First-principles data

* BaCdIn3 in I-4m2, #119: r2SCAN meta-GGA solar absorptance αs (flat surface) 40 %, localized surface plasmon resonance quality factor −ε1/ε2 at 250 nm 1.30, R(250 nm) 64 %, daylight transmittance at a film thickness of 10 nm 19 %, reflectivity difference ΔR between polarisations at λ = 250 nm 13 points, median-to-maximum ratio of the plasma frequencies along the three principal axes 1
* Sr2Pd in Pnma: r2SCAN meta-GGA solar absorptance αs (flat surface) 43 %, localized surface plasmon resonance quality factor −ε1/ε2 at 633 nm 0.72, R(633 nm) 59 %, daylight transmittance at a film thickness of 10 nm 48 %